formula, system, theory, remark, mean energy of the Te s level in the conduction band (above the valence band edge) [eV], bottom of the Te s level in the conduction band (above the valence band edge) [eV], top of the Te s level in the conduction band (above the valence band edge) [eV], filling of the Te s level in the conduction band [%], share on Te of the Te s level in the conduction band [%]
"hexagonal SiC (4H, P6₃mc) with 1.0×10²¹ Te atoms/cm³ occupying 2.08% of the Si positions", "dopants: neutral and periodic, site: hexagonal, neighbors: 4 C, lattice: undoped r2SCAN, site symmetry: 3m, SOC: off", HSE06 on r²SCAN geometries, "not checked against measurements; another form is close in energy, and other methods may prefer it", 3.82, 3.82, 3.83, 0.0, 32